First-principles data

compound	space group	system	functional	atomic volume [Å³ per atom]
hexagonal cesium telluride	P63/mmc	-	r²SCAN+rVV10	47.2
orthorhombic Ge1 Ir3 Pd1 Si1	Pmma	at 3 GPa	PET-OMAD-S (machine-learned potential)	13.9